At the derived from a calculation of effective masses (r²SCAN on HSE06's structure, without spin-orbit coupling) level, copper antimony ditelluride (space group P63mc) shows a complexity factor Nv*K* for electrons of 6.8. According to derived from a calculation of effective masses (r²SCAN on HSE06's structure, without spin-orbit coupling), LiNbO3-type zinc metatitanate has a complexity factor Nv*K* for electrons of 10.4. According to derived from a calculation of effective masses (r²SCAN on HSE06's structure, without spin-orbit coupling), CuYTe2 (space group P63mc) has a complexity factor Nv*K* for electrons of 5.4.